## the reaction MoCp(CO)2(NO)(g) + 21/4 O2(g) → Mo(s) + 4 CO2(g) + 3 CO(g) + 1/2 N2(g) + 5/2 H2O(g)
optB88-vdW//rev-vdW-DF2 results
remark: this method missed its lab check, putting depositions too far uphill
electronic reaction energy: -20.31 eV
reaction free energy with each gas at 1 bar (200 °C): -22.85 eV
reaction free energy with each gas at 1 bar (300 °C): -23.36 eV
reaction free energy with each gas at 1 bar (400 °C): -23.88 eV

## the reaction Cu(acac)2(g) → Cu(s) + 15/8 CH3CCH(g) + 2 CH2CO(g) + 3/8 CO2(g) + 5/4 H2O(g), acac: acetylacetonate
RPBE//rev-vdW-DF2 results
remark: this method missed its lab check, putting depositions too far uphill
electronic reaction energy: 4.56 eV
reaction free energy with each gas at 1 bar (200 °C): 0.55 eV
reaction free energy with each gas at 1 bar (300 °C): -0.19 eV
reaction free energy with each gas at 1 bar (400 °C): -0.93 eV